Formula & Symmetry & Method & Minimum lithium–sulfur bond distance d_min [angstrom] & Minimum zirconium–sulfur bond distance d_min [angstrom] & Minimum plutonium–sulfur bond distance d_min [angstrom] \\
\hline
orthorhombic LiPuZrS₄ & #74 & r2SCAN & 2.47 & 2.56 & 2.76 \\